First-principles data

Ti3Ni2Al3 [P-62m] by r²SCAN -> reflectance trough wavelength 390 nm, R_min at the reflectivity dip 45 %
Zr7Zn [Fm-3m] by r²SCAN -> reflectance trough wavelength 540 nm, R_min at the reflectivity dip 51 %
BaCa2YAu4 [R-3m, #166] by r²SCAN -> reflectance trough wavelength 460 nm, R_min at the reflectivity dip 29 %
ScZr2Ru [Imm2] by r²SCAN -> reflectance trough wavelength 390 nm, R_min at the reflectivity dip 47 %
Sr2LaRh4Sn3 [P-4m2, #115] by r²SCAN -> reflectance trough wavelength 650 nm, R_min at the reflectivity dip 44 %
TiTa2NbC4 [P2/m] by r²SCAN -> reflectance trough wavelength 480 nm, R_min at the reflectivity dip 31 %
SrScAu2Ga2 [P-3m1, #164] by r²SCAN -> reflectance trough wavelength 450 nm, R_min at the reflectivity dip 44 %
YScAuIn [F-43m, #216] by r²SCAN -> reflectance trough wavelength 600 nm, R_min at the reflectivity dip 42 %
NdCoSi2 [Cmcm, #63] by r²SCAN -> reflectance trough wavelength 440 nm, R_min at the reflectivity dip 39 %
Sr2Ni4InSb3 [P-4m2, #115] by r²SCAN -> reflectance trough wavelength 440 nm, R_min at the reflectivity dip 28 %
Zr4Rh5Ir [C2/m, #12] by r²SCAN -> reflectance trough wavelength 490 nm, R_min at the reflectivity dip 49 %
Y4AuTe2Se [P2/m, #10] by r²SCAN+rVV10 -> reflectance trough wavelength 390 nm, R_min at the reflectivity dip 26 %
VPtAl2 [P4/mmm, #123] by r²SCAN -> reflectance trough wavelength 590 nm, R_min at the reflectivity dip 41 %
Fe5Co [P4/mmm] by r²SCAN -> reflectance trough wavelength 440 nm, R_min at the reflectivity dip 49 %
CaIrAl5 [P4/mmm, #123] by r²SCAN -> reflectance trough wavelength 420 nm, R_min at the reflectivity dip 44 %
SrAg2BiSb [P4/nmm, #129] by r²SCAN+rVV10 -> reflectance trough wavelength 690 nm, R_min at the reflectivity dip 34 %